LAK ΔSCF on r2SCAN geometries run on non-crystalline In-Zn oxide of metal composition In:Zn = 1:3, O atom (neighbours Zn at 2.01 Å (which has 4 O), Zn at 2.05 Å (4 O), Zn at 2.06 Å (4 O), In at 2.18 Å (5 O)), quenched structure 5, no defects (remark: not checked against measurements; a learned potential made the glass) finished: XPS chemical shift ΔEb of the O 1s level relative to its mean in the defect-free film = 0.13 eV
LDA run on germanium-doped Hf0.25Zr0.75O2 in the polar Pca2_1 phase, Ge on 3.12% of cation sites, zero external stress, single Zr24Hf7GeO64 SQS cell, concerted ferroelectric switching via tetragonal geometry (remark: not checked against measurements) finished: ferroelectric switching barrier = 30.0 meV per formula unit, energy difference between the reversed and initial states at fixed dopant positions = 0.2 meV per formula unit, spontaneous polarisation along c, taken as half the switched charge = 52.6 μC cm⁻²
r2SCAN+rVV10 run on single Cl atom on free-standing 1L h-BN with a single B vacancy rimmed by 3 substitutional O atoms, at the penetration transition state (remark: bonds of the sheet break open; within the noise) finished: harmonic frequency of the adsorbate's 3rd highest mode (substrate held fixed) = 38 cm-1
TASK on r2SCAN geometries run on GaP (F-43m) with Si on 1.56% of the Ga sites (3.9×10²⁰ cm⁻³), periodic array of neutral dopants, at the undoped r2SCAN lattice, no spin-orbit coupling (remark: not checked against measurements; the sampled k-points may miss some valleys) finished: Fermi energy measured from the bottom of the conduction band = 0.136 eV
optB88-vdW//rev-vdW-DF2 run on the reaction (CH3)2NNH2* → CH3N(CH2)NH2* + H* on Mo(110) precovered with 10.7 O per nm², 1.12 nm² cell (remark: the same calculation in rev-vdW-DF2 missed its lab check on clean surfaces' barriers; the layer has a lower arrangement that the search missed; the barrier may be too high, as the path starts above the reactants' lowest state; the layer rearranges into a higher form than its reference, and a lower one may exist; any barrier to entering the layer is left out) finished: transition-state energy relative to the gas-phase reactant = -0.36 eV
DD-RSH-CAM run on tetragonal germanium(IV) oxide, Cu_i (remark: a lower state may be missing; less sure for a partly filled d or f shell; the host's gap may be too wide; this method missed its lab check) finished: (2+/3+) triple donor level above the valence band = 0.66 eV, (2+/3+) triple donor level below the conduction band = 4.54 eV, (+/2+) double donor level above the valence band = 4.51 eV, (+/2+) double donor level below the conduction band = 0.69 eV
rev-vdW-DF2 run on atomic Ru adlayer on Al/Ru-terminated RuAl(110), slab area 1.01 × 10⁻¹⁴ cm² per cell (remark: not checked against measurements; lies above a mixture of thinner and denser layers in rev-vdW-DF2; the program warned about an electronic state) finished: average formation energy per adsorbate with respect to solid Ru, 5.9 adsorbates/nm² = 1.01 eV, average formation energy per adsorbate with respect to solid Ru, 7.9 adsorbates/nm² = 0.87 eV
ωB97M-V/SMD//B3LYP-D4 run on intermediate along the aqueous pathway breaking the Si-O bond of Si(CH3)2(OH)-OSi(OH)3 (cluster model for an organosilicate low-k dielectric) by HF2⁻, 3 further explicit waters, etchant at 1 mol/L, associative path; at this point: adduct finished: Wiberg bond order between the central Si and the leaving O = 0.69, IAO atomic charge at the Si centre = 1.70 e, net atomic charge of the leaving O from IAO population analysis = -1.01 e, Si-F Wiberg bond order (new bond) = 0.42